BuSH adsorbed on bare Rh(111), coverage 1.01 per nm², intact
functional: rev-vdW-DF2
remark: at best metastable, as a reacted form is lower in r2SCAN+rVV10
shortest bond length between an S atom of the adsorbate and an Rh atom of the surface: 2.26 Å